| Crystal | Space group | Method | Result |
|---|---|---|---|
| Sc6Fe2Ga intermetallic | Immm, orthorhombic | r²SCAN | mean Bader basin volume (Sc) 15.0 Å³; mean Bader basin volume (Fe) 27.4 Å³; mean Bader basin volume (Ga) 36.0 Å³ |
| thallium indium protactinium bromide (TlIn2PaBr8) | P2/m, monoclinic | r2SCAN+rVV10 | mean Bader basin volume (Tl) 33.1 Å³; mean Bader basin volume (In) 32.9 Å³; mean Bader basin volume (Pa) 19.1 Å³; mean Bader basin volume (Br) 41.2 Å³ |
| YMg5Cu2 intermetallic | Immm, orthorhombic | r²SCAN | mean Bader basin volume (Y) 19.5 Å³; mean Bader basin volume (Mg) 10.9 Å³; mean Bader basin volume (Cu) 44.4 Å³ |
| LiHSeO3 | P212121 | r²SCAN | mean Bader basin volume (Li) 3.1 Å³; mean Bader basin volume (H) 1.5 Å³; mean Bader basin volume (Se) 17.1 Å³; mean Bader basin volume (O) 17.4 Å³ |
| NaIrIn3 intermetallic | Cmmm, orthorhombic | r²SCAN | mean Bader basin volume (Na) 9.6 Å³; mean Bader basin volume (Ir) 25.9 Å³; mean Bader basin volume (In) 25.6 Å³ |
| strontium lanthanum protactinium phosphide (Sr2LaPaP4) | P2/m, monoclinic | r2SCAN+rVV10 | mean Bader basin volume (Sr) 19.6 Å³; mean Bader basin volume (La) 21.8 Å³; mean Bader basin volume (Pa) 21.0 Å³; mean Bader basin volume (P) 33.5 Å³ |
| V8W3Al intermetallic | R3m, rhombohedral | r²SCAN | mean Bader basin volume (V) 11.8 Å³; mean Bader basin volume (W) 20.5 Å³; mean Bader basin volume (Al) 12.3 Å³ |
| Mn2ZrAl | Fm-3m | r²SCAN | mean Bader basin volume (Mn) 17.0 Å³; mean Bader basin volume (Zr) 15.6 Å³; mean Bader basin volume (Al) 15.0 Å³ |
| CsNpSeS | P-3m1, trigonal | r2SCAN+rVV10 | mean Bader basin volume (Cs) 37.2 Å³; mean Bader basin volume (Np) 22.2 Å³; mean Bader basin volume (Se) 36.3 Å³; mean Bader basin volume (S) 32.6 Å³ |
| Ni3Pt13 intermetallic | Amm2, orthorhombic | r²SCAN | mean Bader basin volume (Ni) 10.1 Å³; mean Bader basin volume (Pt) 15.7 Å³ |
| Sr3TaAs4 | Pnma | r2SCAN+rVV10 | mean Bader basin volume (Sr) 20.4 Å³; mean Bader basin volume (Ta) 18.4 Å³; mean Bader basin volume (As) 36.0 Å³ |
| BaIn4Sn3 | P4/mmm | r²SCAN | mean Bader basin volume (Ba) 31.0 Å³; mean Bader basin volume (In) 29.3 Å³; mean Bader basin volume (Sn) 33.0 Å³ |